Calculated properties

gaseous Hf(GeH3)(NMe2)3, name: tris(dimethylamido)(germyl)hafnium by ωB97X-D3(BJ) → hafnium–germanium distance 2.746 Å, Hf(center)–N(ligand) distance 2.022 Å, angle subtended at Hf by Ge and N 106 °, angle between two Hf–N bonds 113 °